rev-vdW-DF2 predicts that a neutral palladium vacancy defect in hexagonal PdAuO2 (space group P63/mmc) (32 atoms per supercell, pure elements as reference) (remark: doubtful: it includes the strain energy of another functional's geometry) has a formation energy of 0.4 eV. HSE06 hybrid DFT gives a neutral Ni vacancy in La2Ni2GeSi (space group P4mm) (24-atom cell, from the pure elements) (remark: doubtful: it includes the strain energy of another functional's geometry) a formation energy of 1.5 eV. HSE06 hybrid DFT predicts that a neutral rhodium vacancy defect in rhombohedral Ca2Rh3P (space group R-3m) (24 atoms per supercell, pure elements as reference) (remark: doubtful: it includes the strain energy of another functional's geometry) has a formation energy of 1.5 eV. rMS-RPBEl predicts that a neutral titanium vacancy defect in trigonal Ti2TaB6 (space group P-31m) (54 atoms per supercell, pure elements as reference) (remark: doubtful: it includes the strain energy of another functional's geometry) has a formation energy of 3.5 eV. r2SCAN meta-GGA predicts that neutral antisite cobalt on the sulfur sublattice in rhombohedral CoTeS2 (space group R-3m) (28 atoms per supercell, pure elements as reference) has a formation energy of 2.4 eV. r2SCAN meta-GGA gives a neutral niobium vacancy defect (site 2 of 2) in monoclinic HfNb2TiO8 (space group Pm) (24 atoms per supercell, pure elements as reference) a formation energy of 5.1 eV. DFT (PBEsol) gives a neutral silver vacancy defect in tetragonal Au5Ag (space group P4/mmm) (Ag-rich environment, 24 atoms per supercell) a formation energy of 1.0 eV. HSE06 hybrid DFT predicts that a neutral Se-on-Bi antisite in NiBiSe (space group P213) (24-atom cell, from the pure elements) (remark: doubtful: it includes the strain energy of another functional's geometry) has a formation energy of 0.6 eV. r2SCAN meta-GGA gives a neutral magnesium vacancy defect (site 1 of 3) in monoclinic Mg5Rh6Bi (space group C2/m) (36 atoms per supercell, pure elements as reference) a formation energy of 3.2 eV. PET-OMAD-S (machine-learned potential) gives a neutral Cu vacancy (next to 4 Cu, 4 Mo and 4 Pt) in Mo3Pt2Cu3 (space group P-4m2) (32-atom cell, from the pure elements) a formation energy of 1.4 eV. HSE06 hybrid DFT gives a neutral Cu vacancy in BaCuGa3 (space group I4mm) (25-atom cell, from the pure elements) (remark: doubtful: it includes the strain energy of another functional's geometry) a formation energy of 0.9 eV. DFT-LDA predicts that a neutral C interstitial in Ir7Ga (space group Fm-3m) (32-atom cell, Ga-rich) (remark: doubtful: it includes the strain energy of another functional's geometry) has a formation energy of 2.3 eV.